Calculated properties

Calculations on an O vacancy with added F near the interface of SiO2 on relaxed Si0.5Ge0.5(001) (0.0 Å into the amorphous SiO2 from interface 1) with DFT (r2SCAN) (remark: one site in one model; its depth differs with its charge; not checked against measurements) yield an energy required to remove the F atom to a free neutral atom at fixed defect charge 0 of 3.92 eV, an energy required to remove the F atom to a free neutral atom at fixed defect charge -1 of 6.71 eV, a F binding energy E<sub>b</sub> (free-atom reference, positive if bound, E<sub>F</sub> at Si<sub>0.5</sub>Ge<sub>0.5</sub> midgap) of 3.92 eV and a binding energy with respect to free atomic fluorine for a Fermi level at the Si<sub>0.5</sub>Ge<sub>0.5</sub> conduction-band edge (positive means favourable) of 4.21 eV.

With hybrid DFT (HSE06), we obtain for substitutional aluminum (Al_Ga) with additional fluorine near the a-HfO<sub>2</sub>/a-InGaZnO<sub>4</sub> heterointerface (6.4 Å into the a-InGaZnO<sub>4</sub> from interface 1) (remark: one site in one model; not checked against measurements) a binding energy E<sub>b</sub> referenced to an isolated F atom, positive for a bound state, for the Fermi level at the valence band maximum of amorphous InGaZnO<sub>4</sub> of 0.96 eV, a F binding energy with E<sub>F</sub> at midgap of a-InGaZnO<sub>4</sub> (free-atom reference, positive = bound) of 2.27 eV and a binding energy of F relative to a free F atom (positive if bound), Fermi level at the CBM of amorphous InGaZnO<sub>4</sub> of 3.58 eV.